| formula | space group | case | theory | result |
|---|---|---|---|---|
| In2B2Sb3As | Cm | - | r2SCAN+rVV10 | volume 24.3 Å³ per atom |
| ZrAu2 | - | (100) film, about 7 Å thick | LDA | density of states within about 0.2 eV of the Fermi level 0.865 states/eV per atom |
| Sr2La4Sn3O2 | I4/mmm | - | MACE-MPA-0 (machine-learned potential) | volume 29.9 Å³ per atom |
| MgIrGe | P-62m | aluminum incorporated on the germanium sublattice (next to 3 Ir and 6 Mg), substituted fraction x = 1/9 | r²SCAN | lattice constant a 6.606 Å; lattice constant c 3.787 Å; mean distance from the doped site to its 9 nearest neighbours 2.676 Å; change in volume per atom 0.066 % |